Within RPBE//rev-vdW-DF2, C2H5* + O* → CH3CH* + OH* on Mo(111) is found to have a reaction barrier referenced to the separately adsorbed reactants of 0.96 eV.
Within optB88-vdW//rev-vdW-DF2, CH2C(CH)O* + O* → CH2C(C)O* + OH* on Ru(0001) (remark: the same calculation in rev-vdW-DF2 missed its lab check) is found to have a reaction barrier referenced to the separately adsorbed reactants of 1.57 eV.
Within RPBE//rev-vdW-DF2, RhCl3* + H* → RhCl2* + HCl* on Rh(111) (remark: only an estimate, as no saddle converged; the top lies below the separated reactants or products) is found to have a reaction barrier referenced to the separately adsorbed reactants of 0.98 eV.